Q: What does LAK on r2SCAN geometries give for an H atom (of a hydroxyl; nearest O at 0.965 and 2.89 Å; its O has Ga at 1.96 Å (which has 5 O), Zn at 2.15 Å (5 O), In at 2.63 Å (4 O)) at interstitial H (charge -1; as a hydroxyl; nearest metals Ga at 2.5 Å, Zn at 2.7 Å, In at 3.0 Å, In at 3.2 Å and Zn at 3.6 Å) in amorphous InGaZnO4 (remark: such values missed their lab check, which had only other elements; a learned potential made the glass; metals trap two of the electrons, and in HSE06 such forms are almost never as stable as charge +1; includes a lasting rearrangement of the glass)?
A: The quadrupole coupling C_Q of ²H is 0.308 MHz and the field-gradient asymmetry η is 0.03.